Calculated properties

[HSE06] hexagonal La2O3, complex of a missing O atom and an Al atom occupying a La lattice site, charge +1, spin 1/2, on the O site with 6 La at a mean 2.73 Å, about Cs symmetry, nucleus: Al with 4 O at 1.80 to 1.81 Å, part of the defect, 6.01 Å from the atom with the most spin (remark: the isotropic part lacks core polarization): ²⁷Al Fermi contact coupling A_iso = -2.33 MHz, ²⁷Al anisotropic hyperfine constant b (A∥ = a + 2b) = 0.29 MHz
[HSE06] AlN, complex of a S atom occupying a N lattice site and an O atom occupying a N lattice site, charge +1, spin 1/2, about C1 symmetry, nucleus: Al with 4 N at 1.87 to 1.89 Å, 5.01 Å from the atom with the most spin (remark: this charge is never the stable one; the isotropic part lacks core polarization): ²⁷Al Fermi contact coupling A_iso = 31.9 MHz, ²⁷Al anisotropic hyperfine constant b (A∥ = a + 2b) = 1.80 MHz